Calculated properties

Zr4PtCu (Cmmm) was studied in AM05 (remark: doubtful: it includes the strain energy of another functional's geometry), where its formation enthalpy equals -0.4 eV atom⁻¹.
Within WC, ScHf2B6 (P6/mmm, hexagonal) is found to have a formation enthalpy of -1.0 eV atom⁻¹.
Within vdW-DF, HgAl2 (Fm-3m, cubic) is found to have a formation enthalpy of 0.0 eV atom⁻¹.
Within r²SCAN, Na6B2AsP3 (R3, rhombohedral) is found to have a formation enthalpy of -0.5 eV atom⁻¹.
CuAlSnS4 (I-4) was studied in GGA-PBEsol, where its formation enthalpy equals -0.6 eV atom⁻¹.
Within GGA-PBEsol, Sc2S2Te (Immm, orthorhombic) is found to have a formation enthalpy of -1.7 eV atom⁻¹.
CuInSe2 (P3m1) was studied in optB88-vdW, where its formation enthalpy equals -0.4 eV atom⁻¹. Experimentally, CuInSe2 (I-42d) has a formation enthalpy of -200 kJ/mol.
Within HSE, BeZr (Cmcm, orthorhombic) (remark: doubtful: it includes the strain energy of another functional's geometry) is found to have a formation enthalpy of -0.1 eV atom⁻¹.
Nb2Al (I4/mcm) was studied in PET-MAD-S 1.6 (machine-learned potential), where its formation enthalpy equals -0.2 eV atom⁻¹.
Pd5GeP (P4/mmm, tetragonal) was studied in optB88-vdW, where its formation enthalpy equals -0.4 eV atom⁻¹.
Within optB86b-vdW, HfTiPd2W2 (Imm2) (remark: doubtful: it includes the strain energy of another functional's geometry) is found to have a formation enthalpy of -0.1 eV atom⁻¹.
Within GGA-PBEsol, Ni2AuSn (I4/mmm, tetragonal) is found to have a formation enthalpy of -0.1 eV atom⁻¹.
Within optPBE-vdW, CuGeAs2 (I-42d, tetragonal) is found to have a formation enthalpy of 0.0 eV atom⁻¹.
Sr4BaTe5 (I4/mmm, tetragonal) was studied in MACE-MPA-0 (machine-learned potential), where its formation enthalpy equals -1.8 eV atom⁻¹.
KLiGeF6 (P312) was studied in PET-MAD-S 1.6 (machine-learned potential), where its formation enthalpy equals -3.0 eV atom⁻¹.
Within r2SCAN+rVV10, Sc2Se3 (R-3, rhombohedral) (remark: doubtful: it includes the strain energy of another functional's geometry) is found to have a formation enthalpy of -2.0 eV atom⁻¹.
Within GGA-PBEsol, Be4S3O (P-43m, cubic) is found to have a formation enthalpy of -1.4 eV atom⁻¹.
AuInSe2 (P1) was studied in PET-OMAD-S (machine-learned potential), where its formation enthalpy equals -0.3 eV atom⁻¹.
Ge4SSe3 (R-3m, rhombohedral) was studied in rev-vdW-DF2 (remark: doubtful: it includes the strain energy of another functional's geometry), where its formation enthalpy equals -0.3 eV atom⁻¹.
Hg4Br5ClI2 (Fmm2, orthorhombic) was studied in rVV10, where its formation enthalpy equals -0.6 eV atom⁻¹.
Fe2Pd3Au (P4/mmm, tetragonal) was studied in HSE, where its formation enthalpy equals -0.3 eV atom⁻¹.
Within GGA-PBEsol, Pt4SeS3 (I-42m, tetragonal) is found to have a formation enthalpy of -0.4 eV atom⁻¹.
Within r2SCAN+D3(BJ), PSI (C2/m, monoclinic) is found to have a formation enthalpy of -0.2 eV atom⁻¹.
MgHg3ZnTe5 (R3m, rhombohedral) was studied in PET-OMat-S (machine-learned potential), where its formation enthalpy equals -0.4 eV atom⁻¹.
D022 WNi3 was studied in optPBE-vdW, where its formation enthalpy equals -0.1 eV atom⁻¹.
HfNbTa2Ge2 (Cmcm, orthorhombic) was studied in HSE, where its formation enthalpy equals -0.6 eV atom⁻¹.
AlPd3 (Pm-3m) was studied in RPA@r2SCAN, where its formation enthalpy equals -0.6 eV atom⁻¹.
Within DFT-LDA, Mg2Cd3S4Se (R3m, rhombohedral) is found to have a formation enthalpy of -0.9 eV atom⁻¹.
Within HSE, CaMn2As2 (P-3m1, trigonal) (remark: not the ground state) is found to have a formation enthalpy of -0.9 eV atom⁻¹.
Within HSE, Lu4O4H3F (Pm, monoclinic) is found to have a formation enthalpy of -2.7 eV atom⁻¹.
Ga3As3Te4Se2 (P-1, triclinic) was studied in r²SCAN, where its formation enthalpy equals 0.0 eV atom⁻¹.
MnGa2S2Se2 (P1, triclinic) was studied in r2SCAN+rVV10, where its formation enthalpy equals -0.9 eV atom⁻¹.